Simulation summary

PBE+D3(BJ) gives a two-dimensional crystal of SrPbBr$_{2}$I$_{2}$ (C2/m, no. 12) (2-layer slab) a computed smallest direct gap of 3.012 eV.
HSE06@PBE gives a (11$\bar{2}$0)-oriented surface of Ba$_{2}$CaF$_{6}$ (P$\bar{3}$m1, no. 164) (film 8.5 angstroms in thickness) a computed smallest direct gap of 7.543 eV.